Simulation summary

Task: estimate the rSCAN result for CaZn₃O₄(010) surface (space group Amm2, orthorhombic) (11.8 Å film) (remark: doubtful: it includes the strain energy of another functional's geometry).
Answer: E_surf 0.87 J/m2

Q: What does PET-OMat-S (machine-learned potential) give for LaNiZn(10-10) surface (space group P-62m, hexagonal) (6.3 Å film)?
A: The E_surf is 1.02 J/m2.

Q: What does r2SCAN give for Al₂SeS(100) surface (space group Pmn2₁, orthorhombic) (5.6 Å film) (remark: doubtful: it includes the strain energy of another functional's geometry)?
A: The E_surf is 0.71 J/m2.

Task: estimate the PBE+D3(BJ) result for LiMgAs(100) surface (space group P4/nmm, tetragonal) (7.9 Å film) (remark: doubtful: it includes the strain energy of another functional's geometry).
Answer: E_surf 1.09 J/m2